DFT results

aqueous cleavage of the Hf-O bond of Hf(OH)3-OAl(OH)2(H2O) (a cluster model of doped or mixed HfO2) by acid hydrolysis with H3O⁺, hydrolysis reaction, 3 additional explicit waters, etchant concentration 1 mol/L
functional: r²SCAN-D4/SMD//B3LYP-D4
remark: this method missed its lab check; the metal has fewer neighbors than in many solids, so may react far more easily than its film; the metal may hold too few waters; ωB97M-V's barriers on metals are below measured ones; forms with a further bridge, which can be much lower, were left out
Δ‡G at 25 °C (greatest increase from the reactants or any preceding local minimum): 42.7 kJ mol⁻¹
base-10 logarithm of the per-bond Eyring rate in s⁻¹ at 25 °C and an etchant concentration of 1 mol L⁻¹: 5.3